AgHSe (space group Cc) was studied in PBEsol, where its k (193 nm) equals 1.475. Ni3Pd2PtCo4 (space group P4mm) (at 10 GPa) was studied in EAM (force field), where its volume equals 11.6 Å³ per atom. Within v2-sregTM, Ga2CuIr2CrHf2 (space group P-4m2) is found to have a calculated bandgap of 0.00 eV. Within HSE06, Hf4Ti2SiGe3 (space group Amm2) is found to have a volume of 17.7 Å³ per atom. Ni2Cu2TeO6 (space group C2/m) was studied in HSE06 (remark: doubtful: it includes the strain energy of another functional's geometry), where its formation enthalpy equals -0.87 eV per atom. Within HSE06, Sn3Ge2Si (space group P3m1) (-0.75% biaxial strain in the (0001) plane) is found to have a DOS near E_F (about ±0.4 eV) of 0.084 states/eV per atom. HgCu2Sc3 (space group P4/mmm) was studied in HSE06, where its formation enthalpy equals -0.38 eV per atom. half-Heusler CoTiAs was studied in LDA, where its VRH shear modulus G equals 102.0 GPa, its Young's modulus (Voigt–Reuss–Hill average) equals 260.4 GPa, its elastic modulus C11 equals 324.2 GPa, its elastic modulus C12 equals 129.2 GPa and its elastic modulus C44 equals 105.1 GPa. PbBe3S3Se (space group Pmm2) was studied in HSE06, where its volume equals 18.8 Å³ per atom. TlYSeTe (space group P-6m2) was studied in HSE06, where its formation enthalpy equals -1.41 eV per atom. Within HSE06, CdAu2GeTe4 (space group Pmm2) (remark: doubtful: it includes the strain energy of another functional's geometry) is found to have a ΔE vs. I-42m order of 31.68 meV atom⁻¹. Zn2HgMgTe4 (space group Aem2) was studied in r²SCAN, where its formation enthalpy equals -0.58 eV per atom. NiPdGe2 (space group P21/m) (at 3 GPa) was studied in r²SCAN, where its DOS near E_F (about ±0.2 eV) equals 0.316 states/eV per atom. Pt6CrV (space group P4/mmm) was studied in BEEF-vdW, where its DOS near E_F (about ±0.2 eV) equals 1.022 states/eV per atom, its spin polarisation in the vicinity of the Fermi level equals 55.98 % and its max. atomic spin moment m_s equals 3.026 Bohr magnetons. Mn3Fe7 (space group P3m1) was studied in r²SCAN (remark: doubtful: the cells may be in different spin or electronic states, so their differences needn't come from the stated change), where its volume equals 10.0 Å³ per atom. In4V2Sc (space group I4/mmm) (at 8 GPa) was studied in r²SCAN, where its a-axis length equals 6.883 Å, its unit-cell parameter c equals 5.412 Å, its mass per unit volume equals 7.853 g/cm³, its average nearest-neighbour interatomic distance equals 2.788 Å and its ⟨d_NN⟩ (In site, 9-fold coordination) equals 2.831 Å.